Calculated properties

Compound & Space group & Case & Method & Remark & Result \\
\hline
Si & Fd$\bar{3}$m, no. 227 & under (001)[100] shear, all other stress components relaxed & DFT (PBEsol) & - & true shear stress τ at γ = 21% 11.0 GPa; true shear stress τ at γ = 22.3% 11.0 GPa \\
AlN & P6$_{3}$mc, no. 186 & ordered alloy formed by replacing 1 out of every 8 N atoms with S, wurtzite-type, uncharged Al$_{8}$N$_{7}$S cell in space group P3m1, under pure shear stress along [$\bar{1}$2$\bar{1}$0] on (10$\bar{1}$0), remaining stresses relaxed & RPBE & - & true shear stress τ at γ = 21% 15.6 GPa; true shear stress τ at γ = 22.6% 15.7 GPa; true shear stress τ at γ = 24.5% 15.5 GPa; true shear stress τ at γ = 28% 14.1 GPa \\
GaN & P6$_{3}$mc, no. 186 & B4 structure, fully relaxed (pure) shear in the (10$\bar{1}$0)[0001] system & DFT (PBEsol) & past the first instability in r2SCAN & true shear stress τ at γ = 35% 25.7 GPa; true shear stress τ at γ = 35.9% 25.7 GPa \\
GaAs & F$\bar{4}$3m, no. 216 & under (110)[1$\bar{1}$0] shear, all other stress components relaxed & RPBE & - & true shear stress τ at γ = 21% 5.01 GPa; true shear stress τ at γ = 24.5% 5.51 GPa; true shear stress τ at γ = 28% 5.85 GPa; true shear stress τ at γ = 31.5% 6.02 GPa; true shear stress τ at γ = 35% 6.02 GPa; true shear stress τ at γ = 38.5% 5.99 GPa \\